| compound | space group | system | theory | formation energy [eV/atom] | observed |
|---|---|---|---|---|---|
| Na$_2$Ti$_3$O$_7$ | P2$_1$/m | - | r2SCAN | -3.02 | formation enthalpy = -850 kcal/mol (298 K) |
| ZnNiTe$_3$O$_8$ | C2 | - | r²SCAN+rVV10 | -1.27 | - |
| Sr15CaY8Ta8O48 | I-4 | - | r2SCAN | -3.47 | - |
| PbZr$_4$N$_3$ | P6$_3$/mmc | - | r2SCAN | -1.52 | - |
| Sr17Cu18AuP18 | C2 | - | r2SCAN | -0.90 | - |
| K3Ag4Te4 | Pbam | - | r²SCAN+rVV10 | -0.62 | - |
| BaSiP2 | I-42d | - | r²SCAN+rVV10 | -0.86 | - |
| TiTa$_3$ | Cmmm | - | r2SCAN | 0.04 | - |
| Sc$_2$SnN | P6$_3$/mmc | - | r2SCAN | -1.41 | - |
| LaMgGa$_4$ | P6/mmm | - | r2SCAN | -0.50 | - |
| antiperovskite La$_3$SnN | - | - | r2SCAN | -1.15 | - |
| RbMgAuS$_2$ | Cmme | - | r2SCAN | -1.19 | - |
| RbCo$_2$Al$_9$ | P6/mmm | - | r2SCAN | -0.27 | - |
| Ti$_3$MoGa$_2$ | Cmmm | - | r2SCAN | -0.49 | - |
| Cu$_{23}$CrO$_{24}$ | P$\bar{1}$ | - | r²SCAN+U | -0.85 | - |
| Heusler Co$_2$TaGa | - | no spin | r2SCAN | -0.20 | - |